* Cd5ZnS2Te4 (space group P1), neutral S vacancy (next to 4 Cd), 24-atom cell, from the pure elements: hybrid DFT (HSE06) formation energy 2.88 eV
* HfZr3S4Se4 (space group P1), neutral Se interstitial, 24-atom cell, from the pure elements: vdW-DF (remark: doubtful: it includes the strain energy of another functional's geometry) formation energy 2.78 eV
* Ca₄Ag₃Bi (space group R3̄m), Bi_Ca (q = 0) center (next to 5 Ag, 3 Bi and 6 Ca), supercell size: 32 atoms, reference: pure elements: DFT (r2SCAN) (remark: doubtful: it includes the strain energy of another functional's geometry) formation energy 1.19 eV
* MgY₂HfO₆ (space group P2₁/c), Va_O (q = 0) center (site 3 of 3), supercell size: 40 atoms, reference: pure elements: hybrid DFT (HSE06) (remark: doubtful: it includes the strain energy of another functional's geometry) formation energy 6.85 eV
* CsCrVCl6 (space group P312), neutral Cl vacancy, 27-atom cell, from the pure elements: hybrid DFT (HSE06) (remark: doubtful: it includes the strain energy of another functional's geometry) formation energy 2.24 eV
* BaMg6Ga4 (space group P-6m2), neutral Mg vacancy (11-fold site), 33-atom cell, from the pure elements: PET-MAD-S 1.6 (machine-learned potential) formation energy 1.27 eV
* Hf2Zr2TaS10 (space group P-3m1), neutral H interstitial, 45-atom cell, from the pure elements: rVV10 formation energy 0.86 eV
* Sc3Fe7Ga2 (space group C2/m), neutral Sc vacancy (20-fold site), 36-atom cell, from the pure elements: r2SCAN+rVV10 (remark: doubtful: it includes the strain energy of another functional's geometry) formation energy 3.85 eV
* ordered Cd₀.₅Zn₀.₅S₀.₈Se₀.₂ (space group Cm), Va_Se (q = 0) center (site 1 of 2), supercell size: 40 atoms, reference: pure elements: r2SCAN+D3(BJ) (remark: doubtful: it includes the strain energy of another functional's geometry) formation energy 3.19 eV
* ordered K₀.₅Na₀.₅AuSe (space group Amm2), Au_K (q = 0) center, supercell size: 24 atoms, reference: pure elements: hybrid DFT (HSE06) (remark: doubtful: it includes the strain energy of another functional's geometry) formation energy 2.12 eV
* Co₅NiCu₂ (space group Pmm2), Co_Cu (q = 0) center (next to 10 Co and 2 Cu), supercell size: 32 atoms, reference: pure elements: DFT (PBEsol) formation energy -0.44 eV
* ScHf₂Pt₉ (space group P4/mmm), Oᵢ (q = 0) center, supercell size: 24 atoms, reference: pure elements: DFT (r2SCAN) formation energy 1.15 eV
* Pd₅AuAl₆ (space group P2/m), Va_Al (q = 0) center (next to 6 Al, 2 Au and 6 Pd), supercell size: 24 atoms, reference: pure elements: MACE-MPA-0 (machine-learned potential) formation energy 1.06 eV
* Cd5SSe3Te (space group Cm), neutral S-on-Se antisite (site 2 of 3), 30-atom cell, from the pure elements: mBEEF (remark: doubtful: it includes the strain energy of another functional's geometry) formation energy -0.10 eV
* NaBa₄B₃N₆ (space group Im3̄m), Na_Ba (q = 0) center, supercell size: 28 atoms, reference: pure elements: DFT (r2SCAN) formation energy 3.34 eV
* ScTiIr (space group P31m), neutral Ir vacancy (9-fold site), 27-atom cell, from the pure elements: DFT (r2SCAN) formation energy 4.60 eV
* Sn₅Ge₂Si₅ (space group P3m1), Va_Si (q = 0) center (site 3 of 5), supercell size: 36 atoms, reference: pure elements: r2SCAN+SOC (remark: doubtful: it includes the strain energy of another functional's geometry) formation energy 1.94 eV
* Ca₂MgZn₄Ge₃ (space group P4̄m2), Mg_Ca (q = 0) center, supercell size: 30 atoms, reference: pure elements: DFT (PBEsol) formation energy 1.76 eV
* AsSeCl (space group C2/m), neutral Se vacancy, 36-atom cell, from the pure elements: optB88-vdW (remark: doubtful: it includes the strain energy of another functional's geometry) formation energy 1.33 eV
* La₂Pt₄ZnGa₃ (space group P4̄m2), Va_Pt (q = 0) center (site 2 of 3), supercell size: 30 atoms, reference: pure elements: DFT (PBEsol) formation energy 1.86 eV
* Ca₂IrSi (space group R3m), Va_Si (q = 0) center, supercell size: 28 atoms, reference: pure elements: hybrid DFT (HSE06) (remark: doubtful: it includes the strain energy of another functional's geometry) formation energy 2.22 eV
* TiPdGe (space group P-6m2), neutral Ti-on-Ge antisite, 36-atom cell, from the pure elements: DFT (r2SCAN) formation energy 1.58 eV
* Zn3AsBr2I (space group Pm), neutral Br-on-As antisite, 28-atom cell, from the pure elements: DFT (PBEsol) formation energy 0.95 eV
* Sc2CrPt9 (space group P4/mmm), neutral Pt vacancy (site 1 of 4), 24-atom cell, from the pure elements: DFT (r2SCAN) formation energy 1.97 eV